crystal, symmetry, system, theory, remark, isotropic hyperfine coupling constant of ⁶⁷Zn [MHz], axial component (A∥ − A_iso)/2 of the ⁶⁷Zn hyperfine tensor [MHz]
zinc monoxide, -, "vanadium at the Zn position, charge +2, spin 1/2, about Cs symmetry, nucleus: Zn with 4 O at 1.93 to 2.11 Å, 3.27 Å from the atom with the most spin, mean of 2 alike", DD-PBE0 on HSE06 geometries, the isotropic part lacks core polarization, 3.98, 0.34
indium gallium zinc oxide, "P2/m, monoclinic", "F–N defect pair (F_O–N_O), Ga and Zn ordered in rows, charge +1, spin 1/2, on the O site with 2 Ga and 2 Zn at a mean 2.03 Å and the O site with 3 In and 1 Zn at a mean 2.12 Å, about Cs symmetry, nucleus: Zn with 3 O at 1.94 to 2.15 Å, 1 N at 1.95 Å and 1 F at 2.20 Å, 1.95 Å from the atom with the most spin", r2SCAN on HSE06 geometries, the isotropic part lacks core polarization, -30.6, -1.72
diamond cubic Si, Fd-3m, "Zn on Si's site next to interstitial F, charge 0, spin 1/2, about Cs symmetry, nucleus: Zn with 1 F at 2.07 Å and 3 Si at 2.32 to 2.51 Å, part of the defect, 2.51 Å from the atom with the most spin", r2SCAN on HSE06 geometries, the isotropic part lacks core polarization, -22.8, 10.7